DFT results

Compound, Symmetry, System, Theory, Result
Sr2Pt3AuSn4, P-4m2, -, r2SCAN meta-GGA, density 10.07 g/cm³; mean NN distance 2.850 angstrom; cell length a 4.696 angstrom; cell length c 10.71 angstrom; mean distance d_avg of the 4 nearest atoms from the Au site 2.724 angstrom
elpasolite Cs2NaYbCl6, -, -1.2% biaxial strain in the (001) plane, HSE06 hybrid DFT, density 3.676 g/cm³; mean NN distance 2.826 angstrom; shortest Cl–X distance (X in the first shell) 2.569 angstrom; largest Cl–ligand distance in the first coordination shell 2.825 angstrom; strain perpendicular to the (001) plane 0.709 %